{"formula": "bare, unpassivated (110) RuAl", "case": "surface Ru atom (bonded to 6 Al and 4 Ru, and to S of the adsorbate; 0.2 Å above the adsorbate-free surface's top heavy atom; one of 2 alike) beside reacted SF4 (split into FS (on Ru), F (on Al) and 2 × F (on Al and Ru)), adsorbed at a surface density of 1.00 × 10¹⁴ per cm²", "xc": "RPBE ΔSCF on r²SCAN+rVV10 geometries", "remark": "its lab check passed, but had no case like this; other products may be lower", "ΔBE(Ru 3d5/2) vs. the substrate peak [eV]": 0.38}